Computed values

a shorted capacitor of wurtzite AlN (0001) between RhAl(110) electrodes, 8 cation planes thick, CsCl-type RhAl strained to fit the film, abrupt single-domain model, planes counted from the interface that the polarization points away from by r2SCAN+rVV10 (remark: not checked against measurements; the electrode is strained by up to 6.4%) => LDOS at E_F (cation plane 7) 0.0044 per eV per cation, LDOS at E_F (cation plane 8) 0.016 per eV per cation
a shorted capacitor of polar (Pca21) Hf0.5Zr0.5O2 (001) between Si-ended MoSi2(001) electrodes, 8 cation planes thick, ordered alloy, tetragonal MoSi2 strained to fit the film, abrupt single-domain model, polarization counted from cubic fluorite, polarized from bottom to top, with one O moved from the film's outermost layer into the electrode at the top interface, one per 53 Å², neutral cell, planes counted from the interface that the polarization points away from by r2SCAN+rVV10 (remark: not checked against measurements) => LDOS at E_F (cation plane 7) 0.0034 per eV per cation, LDOS at E_F (cation plane 8) 0.043 per eV per cation
tetragonal (P4mm) KNbO3(001) sandwiched between short-circuited Ag(001) electrodes, 16 cation planes thick, ending in NbO2 below and KO above, fcc Ag strained to fit the film, abrupt single-domain model, polarized toward the top interface, reached by spontaneous reversal from the opposite polarity, planes counted from the interface that the polarization points away from by r2SCAN+rVV10 (remark: not checked against measurements) => LDOS at E_F (cation plane 7) 0.0051 per eV per cation, LDOS at E_F (cation plane 8) 3.4e-05 per eV per cation, LDOS at E_F (cation plane 9) 8.5e-05 per eV per cation, LDOS at E_F (cation plane 10) 6.5e-07 per eV per cation, LDOS at E_F (cation plane 11) 1.1e-05 per eV per cation, LDOS at E_F (cation plane 12) 2e-07 per eV per cation
short-circuited NbN(110)/wurtzite AlN(0001)/NbN(110) capacitor, 8-cation-layer film, NaCl-type NbN coherently strained to it, single domain, atomically abrupt interfaces, polarization pointing from layer 1 to the last layer by r2SCAN+rVV10 (remark: not checked against measurements) => LDOS at E_F (cation plane 7) 0.0026 per eV per cation, LDOS at E_F (cation plane 8) 0.013 per eV per cation
wurtzite AlN(0001) capacitor with B-terminated TiB2(0001) electrodes under short-circuit boundary conditions, AlB2-structure TiB2 strained onto a film of 8 cation planes, atomically abrupt contacts, single-domain state, plane numbering follows the polarization direction by r2SCAN+rVV10 (remark: not checked against measurements) => LDOS at E_F (cation plane 7) 0.00078 per eV per cation, LDOS at E_F (cation plane 8) 0.0050 per eV per cation
a shorted capacitor of wurtzite Al0.67Sc0.33N (0001) between Al(111) electrodes, 8 cation planes thick, ordered alloy with zigzag chains of the rarer cation, fcc Al strained to fit the film, abrupt single-domain model, with 1/3 N removed and 1/3 O added for each outermost cation at its top interface, polarized away from the top interface, planes counted from the interface that the polarization points away from by r2SCAN+rVV10 (remark: not checked against measurements) => LDOS at E_F (cation plane 7) 0.0062 per eV per cation, LDOS at E_F (cation plane 8) 0.044 per eV per cation
polar Pca2_1 HfO2(001) slab between the (110) faces of two tantalum electrodes shorted together, 8 cation planes thick, bcc Ta strained to fit the film, abrupt single-domain model, polarization counted from cubic fluorite, planes counted from the interface that the polarization points away from by r2SCAN+rVV10 (remark: not checked against measurements) => LDOS at E_F (cation plane 7) 0.012 per eV per cation, LDOS at E_F (cation plane 8) 0.22 per eV per cation
tetragonal P4mm PbTiO3(001) slab between two Rh-terminated RhAl(001) contacts held at the same potential, 16 cation planes thick, ending in TiO2 below and PbO above, CsCl-type RhAl strained to fit the film, abrupt single-domain model, polarized toward the top interface, planes counted from the interface that the polarization points away from by r2SCAN+rVV10 (remark: not checked against measurements; the electrode is strained by up to 7.8%) => LDOS at E_F (cation plane 7) 2.4e-06 per eV per cation, LDOS at E_F (cation plane 8) 2.7e-06 per eV per cation, LDOS at E_F (cation plane 9) 2.3e-06 per eV per cation, LDOS at E_F (cation plane 10) 2.4e-05 per eV per cation, LDOS at E_F (cation plane 11) 4.4e-05 per eV per cation, LDOS at E_F (cation plane 12) 0.00028 per eV per cation
a shorted capacitor of wurtzite GaN (0001) between MoSi2(110) electrodes, 8 cation planes thick, tetragonal MoSi2 strained to fit the film, single domain, planes counted from the interface that the polarization points away from by r2SCAN+rVV10 (remark: not checked against measurements; the electrode is strained by up to 5.8%; an electrode reconstructed; an interface reacted) => LDOS at E_F (cation plane 7) 0.020 per eV per cation, LDOS at E_F (cation plane 8) 0.054 per eV per cation
short-circuited NiSi2(111)/Al0.75Y0.25N(0001)/NiSi2(111) capacitor with a wurtzite film and Si-terminated electrodes, 8 cation planes thick, ordered alloy with zigzag chains of the rarer cation, fluorite-type NiSi2 strained to fit the film, abrupt single-domain model, planes counted from the interface that the polarization points away from by r2SCAN+rVV10 (remark: not checked against measurements) => LDOS at E_F (cation plane 7) 0.0030 per eV per cation, LDOS at E_F (cation plane 8) 0.025 per eV per cation
short-circuited VN(001)/wurtzite AlN(0001)/VN(001) capacitor, 8-cation-layer film, NaCl-type VN coherently strained to it, single domain, atomically abrupt interfaces, polarization pointing from layer 1 to the last layer by r2SCAN+rVV10 (remark: not checked against measurements; the electrode is strained by up to 7.3%; an electrode reconstructed) => LDOS at E_F (cation plane 7) 0.0024 per eV per cation, LDOS at E_F (cation plane 8) 0.013 per eV per cation
polar Pca2_1 HfO2(001) slab between the (111) faces of two platinum electrodes shorted together, 8 cation planes thick, fcc Pt strained to fit the film, abrupt single-domain model, polarization counted from cubic fluorite, planes counted from the interface that the polarization points away from by r2SCAN+rVV10 (remark: not checked against measurements; the electrode is strained by up to 6.2%; an electrode reconstructed) => LDOS at E_F (cation plane 7) 0.0041 per eV per cation, LDOS at E_F (cation plane 8) 0.053 per eV per cation
P4mm PbTiO3(001) ferroelectric capacitor with RuO2-terminated SrRuO3(001) top and bottom electrodes in short circuit, 17 cation planes thick, ending in PbO, cubic perovskite SrRuO3 strained to fit the film, abrupt single-domain model, planes counted from the interface that the polarization points away from by r2SCAN+rVV10 (remark: not checked against measurements) => LDOS at E_F (cation plane 7) 8.7e-07 per eV per cation, LDOS at E_F (cation plane 8) 8.3e-07 per eV per cation, LDOS at E_F (cation plane 9) 9.1e-08 per eV per cation, LDOS at E_F (cation plane 10) 1.9e-06 per eV per cation, LDOS at E_F (cation plane 11) 8.5e-07 per eV per cation, LDOS at E_F (cation plane 12) 4.8e-05 per eV per cation
a shorted capacitor of polar (Pca21) Hf0.5Zr0.5O2 (001) between V(110) electrodes, 8 cation planes thick, ordered alloy, bcc V strained to fit the film, abrupt single-domain model, polarization counted from cubic fluorite, planes counted from the interface that the polarization points away from by r2SCAN+rVV10 (remark: not checked against measurements) => LDOS at E_F (cation plane 7) 0.034 per eV per cation, LDOS at E_F (cation plane 8) 0.32 per eV per cation
a shorted capacitor of tetragonal (P4mm) PbTiO3 (001) between SrO-ended SrIrO3(001) electrodes, 17 cation planes thick, ending in TiO2, cubic perovskite SrIrO3 strained to fit the film, abrupt single-domain model, planes counted from the interface that the polarization points away from by r2SCAN+rVV10 (remark: not checked against measurements) => LDOS at E_F (cation plane 7) 1.5e-07 per eV per cation, LDOS at E_F (cation plane 8) 3e-08 per eV per cation, LDOS at E_F (cation plane 9) 6.8e-08 per eV per cation, LDOS at E_F (cation plane 10) 1.6e-07 per eV per cation, LDOS at E_F (cation plane 11) 7.3e-07 per eV per cation, LDOS at E_F (cation plane 12) 1.5e-06 per eV per cation
Pca2_1 ZrO2(001) ferroelectric capacitor with RuAl(110) top and bottom electrodes in short circuit, 8 cation layers in the film, RuAl (CsCl prototype) strained to the film's in-plane lattice, sharp-interface monodomain model, P defined with respect to cubic fluorite, layers indexed from tail to head of P by r2SCAN+rVV10 (remark: not checked against measurements) => LDOS at E_F (cation plane 7) 0.0056 per eV per cation, LDOS at E_F (cation plane 8) 0.11 per eV per cation